Within r2SCAN-D4//ωB97X-D3(BJ), the reactant complex of the gas-phase oxidative addition Ir(acac)(CO) + HCl → IrH(acac)Cl(CO) (singlet; acac: acetylacetonate) (remark: not checked against measurements) is found to have an enthalpy at 298 K with respect to the infinitely separated reactants of -100.5 kJ mol⁻¹.
the reactant complex of the gas-phase reaction HfCpCl3 + Si(OCH3)(OSiH3)3 → Hf(CH3O)CpCl2 + SiCl(OSiH3)3 (singlet; second reactant: a molecular model of a methoxy group; surface modeled: silica) was studied in ωB97M-V//ωB97X-D3(BJ) (remark: not checked against measurements), where its enthalpy at 298 K with respect to the infinitely separated reactants equals -75.3 kJ mol⁻¹.
the exit-channel complex of the gas-phase Al(CH$_{3}$)$_{3}$ + SiF(OSiH$_{3}$)$_{3}$ → Al(CH$_{3}$)$_{2}$F + Si(CH$_{3}$)(OSiH$_{3}$)$_{3}$ reaction (singlet; second reactant: a molecular model of a fluoride; surface modeled: silica) was studied in r2SCAN-D4//ωB97X-D3(BJ) (remark: not checked against measurements), where its enthalpy at 298 K with respect to the infinitely separated reactants equals -144.7 kJ mol⁻¹.
Within PBE0-D3(BJ)//ωB97X-D3(BJ), the reactant-complex minimum on the gas-phase potential energy surface for MoOF$_{4}$ + Si(CH$_{3}$)(OSiH$_{3}$)$_{3}$ → MoO(CH$_{3}$)F$_{3}$ + SiF(OSiH$_{3}$)$_{3}$ (singlet; second reactant: a molecular model of a methyl; surface modeled: a low-k organosilicate) (remark: not checked against measurements) is found to have an enthalpy at 298 K with respect to the infinitely separated reactants of -51.6 kJ mol⁻¹.
Within ωB97M-V//ωB97X-D3(BJ), the product complex of the gas-phase reaction Al(CH3CH(CH3)O)(CH3)2 + Si(OH)(OSiH3)3 → Al(OSi(OSiH3)3)(CH3)2 + CH3CH(CH3)OH (singlet; second reactant: a molecular model of a lone silanol; surface modeled: silica) (remark: not checked against measurements) is found to have an enthalpy at 298 K with respect to the infinitely separated reactants of -150.8 kJ mol⁻¹.
the exit-channel complex of the gas-phase MoO$_{2}$Br$_{2}$ + Si(NH$_{2}$)$_{3}$ → MoO$_{2}$Br + SiBr(NH$_{2}$)$_{3}$ reaction (doublet; second reactant: a molecular model of a K centre, which is a threefold Si with an unpaired electron; surface modeled: silicon nitride) was studied in r2SCAN-D4//ωB97X-D3(BJ) (remark: not checked against measurements), where its enthalpy at 298 K with respect to the infinitely separated reactants equals -192.2 kJ mol⁻¹.
the reactant complex of the gas-phase protolysis Cu(Me-amd) + HCOOH → Cu(HCOO) + HMe-amd (singlet; HMe-amd: N,N'-dimethylacetamidine, Me-amd: N,N'-dimethylacetamidinate) was studied in PW6B95-D3(BJ)//ωB97X-D3(BJ) (remark: not checked against measurements), where its enthalpy at 298 K with respect to the infinitely separated reactants equals -75.7 kJ mol⁻¹.
Within PW6B95-D3(BJ)//ωB97X-D3(BJ), the exit-channel complex of the gas-phase Si(CH$_{3}$)$_{3}$(OCH$_{3}$) + HOSiH$_{2}$OSiH$_{2}$OH → Si(CH$_{3}$)$_{3}$(OSiH$_{2}$OSiH$_{2}$OH) + CH$_{3}$OH reaction (singlet; path: proton relay through the neighboring OH; second reactant: a molecular model of a pair of neighbouring silanols; surface modeled: silica) (remark: not checked against measurements) is found to have an enthalpy at 298 K with respect to the infinitely separated reactants of -66.3 kJ mol⁻¹.
Within r2SCAN-D4//ωB97X-D3(BJ), the reactant complex of the gas-phase ligand exchange Pt(CH3)3Cp + AlH3 → PtH(CH3)2Cp + AlH2(CH3) (singlet) (remark: not checked against measurements) is found to have an enthalpy at 298 K with respect to the infinitely separated reactants of -91.5 kJ mol⁻¹.
Within r2SCAN-D4//ωB97X-D3(BJ), an intermediate of the gas-phase ligand exchange TaF5 + Al(CH3)3 → Ta(CH3)F4 + Al(CH3)2F (singlet, with both the old and the new bonds) (remark: not checked against measurements) is found to have an enthalpy at 298 K with respect to the infinitely separated reactants of -112.7 kJ mol⁻¹.
the reactant complex of the gas-phase reaction HfCl4 + Si(NH2)4 → Hf(NHSi(NH2)3)Cl3 + HCl (singlet; second reactant: a molecular model of an amino group; surface modeled: silicon nitride) was studied in PBE0-D3(BJ)//ωB97X-D3(BJ) (remark: not checked against measurements), where its enthalpy at 298 K with respect to the infinitely separated reactants equals -155.6 kJ mol⁻¹.
Within PBE0-D3(BJ)//ωB97X-D3(BJ), the product complex of the gas-phase abstraction PtF6 + CH3 → PtF5 + CH3F (doublet) (remark: not checked against measurements; strong spin-orbit coupling is left out) is found to have an enthalpy at 298 K with respect to the infinitely separated reactants of -364.0 kJ mol⁻¹.
Within r2SCAN-D4//ωB97X-D3(BJ), the post-reaction complex of the abstraction CoCl$_{2}$ + SiH$_{3}$ → CoCl + SiH$_{3}$Cl in the gas phase (triplet) (remark: not checked against measurements) is found to have an enthalpy at 298 K with respect to the infinitely separated reactants of -180.3 kJ mol⁻¹.
Within r2SCAN-D4//ωB97X-D3(BJ), the reactant complex of the gas-phase abstraction Pt(MeCp)(CH3)3 + Cl → Pt(MeCp)(CH2)(CH3)2 + HCl (doublet) (remark: not checked against measurements) is found to have an enthalpy at 298 K with respect to the infinitely separated reactants of -152.2 kJ mol⁻¹.
Within ωB97M-V//ωB97X-D3(BJ), an intermediate of the gas-phase ligand exchange Ni(CH2CHCH2)Cp + AlH(CH3)2 → NiHCp + Al(CH2CHCH2)(CH3)2 (singlet, with both the old and the new bonds) (remark: not checked against measurements) is found to have an enthalpy at 298 K with respect to the infinitely separated reactants of -81.3 kJ mol⁻¹.
the reactant-complex minimum on the gas-phase potential energy surface for HfCl$_{4}$ + SiH(OSiH$_{3}$)$_{3}$ → HfHCl$_{3}$ + SiCl(OSiH$_{3}$)$_{3}$ (singlet; second reactant: a molecular model of a hydride; surface modeled: silica) was studied in PBE0-D3(BJ)//ωB97X-D3(BJ) (remark: not checked against measurements), where its enthalpy at 298 K with respect to the infinitely separated reactants equals -48.2 kJ mol⁻¹.